optB88-vdW//rev-vdW-DF2 predicts that the CH₂CCH(CH₂)O/Rh(100) adsorption system (remark: the same calculation in rev-vdW-DF2 missed its lab check) has a ΔE_f (vs. CH₄(g), H₂O(g), H₂(g)) of 3.80 eV.